First-principles data

crystal  space group  system  method  remark  conduction-band effective mass [m0]
NaIBr$_3$  P$\bar{1}$, no. 2  -  r²SCAN  doubtful  1.53
SiBiTe$_3$  P$\bar{3}$1m, no. 162  2D sheet, 1 layer  r2SCAN+D3(BJ)  -  0.15
In$_3$GaAl$_4$Sb$_8$  Pm, no. 6  -  GGA-PBEsol  doubtful: the gap is so narrow that the bands may be inverted  0.04
Cs$_2$KRbMg$_2$Cd$_2$Sb$_4$  Fmm2, no. 42  -  BEEF-vdW  doubtful: the gap is so narrow that the bands may be inverted  0.12